First-principles data

1. CuGeAsS (R3m), (11-20) surface, 9.6 Å film: HSE12s IP 5.56 eV
2. (001)-oriented In<sub>2</sub>SnO<sub>5</sub> surface (Cmcm), 15.7 Å thick film: r2SCAN+rVV10 IP 7.02 eV
3. Ni7Cu2 (P-31m), (11-20) surface, 8.5 Å film: HSEsol (remark: doubtful: the cells may be in different spin or electronic states, so their differences needn't come from the stated change) N(E) within ~0.2 eV of E<sub>F</sub> 0.239 states/eV per atom, spin polarization ratio near the Fermi energy -22.87 %, maximum local spin moment 1.005 μB
4. SnPb<sub>5</sub>O<sub>8</sub> (P-1): r2SCAN+rVV10 Sn<sub>3</sub>O<sub>4</sub>–Pb<sub>3</sub>O<sub>4</sub> mixing energy (P21/c endmembers as reference) -108.3 meV per atom
5. Ta<sub>3</sub>Nb<sub>3</sub>AsP<sub>5</sub> (P1), titanium incorporated on the tantalum sublattice (Ti<sub>Ta</sub>) (next to 4 As and 2 P), 1 out of 12: r2SCAN substitution energy -0.50 eV
6. Na<sub>2</sub>TiNi<sub>2</sub>S<sub>4</sub> (P-1), platinum incorporated on the nickel sublattice (Pt<sub>Ni</sub>), 1 out of 6: HSE06 (remark: doubtful: the cell isn't fully relaxed) N(E) within ~0.4 eV of E<sub>F</sub> 0.054 states/eV per atom
7. hexagonal ZrP (P63/mmc), B substituting for P (site 1 of 2), 1 in 16: WC N(E) within ~0.4 eV of E<sub>F</sub> 0.327 states/eV per atom
8. Cu<sub>2</sub>ZnSiSe<sub>2</sub>Te<sub>2</sub> (C2), antimony incorporated on the tellurium sublattice (Sb<sub>Te</sub>), 1 out of 12: HSE06 calculated maximum gap around the Fermi energy 1.085 eV, calculated HOMO-LUMO energy gap ΔE<sub>HL</sub> 0.000 eV